Simulation summary

Crystal  Space group  Case  Functional  Cleavage energy [J/m²]
Hf3SSe5  Cm  sheet, 3 layers  PET-OMAD-S+D3(BJ) (machine-learned potential)  0.8
BiSb5Se2Te7  Cm  sheet, 1 layer  SevenNet-l3i5+D3(BJ) (machine-learned potential)  0.4
WMoO<sub>4</sub>  Cm, no. 8  free-standing 2D crystal, 3L  PBE+D3(BJ)  0.5
GaSe  C2/m, no. 12  free-standing 2D crystal, 2L  r2SCAN+D3(BJ)  0.3
monoclinic InSe  C2/m, no. 12  free-standing 2D crystal, 3L  PET-MAD-S 1.6+D3(BJ) (machine-learned potential)  0.4
In<sub>2</sub>SeS  P3m1, no. 156  free-standing 2D crystal, 2L  PET-MAD-S 1.6+D3(BJ) (machine-learned potential)  0.3
W<sub>2</sub>Te<sub>3</sub>S  Cm, no. 8  free-standing 2D crystal, 2L  r2SCAN+rVV10  0.3
monoclinic MoTe<sub>2</sub>  -  free-standing 2D crystal, 1-layer-thick film  PBE+D3(BJ)  0.6